| Formula | Theory | Remark | E_seg relative to the same defect in bulk TiN (negative = bound) [eV] |
|---|---|---|---|
| diffusion of the pair of substitutional Cu and a vacancy on Ti sites along the Σ3 (112)[1-10] symmetric tilt grain boundary in rock-salt TiN | DFT (r2SCAN) | not checked against measurements | -1.74 |